Computed values

* Ca3Mg2Fe(CO3)6 (space group P-1, #2), evaluated at temperature T = 600 K: r2SCAN+U single-grain lattice thermal conductivity κl (a axis, 100 nm grain) 2.4 W/m-K, intragrain lattice thermal conductivity along b for a grain size of 100 nm 2.1 W/m-K, single-grain lattice thermal conductivity κl (c axis, 100 nm grain) 2.3 W/m-K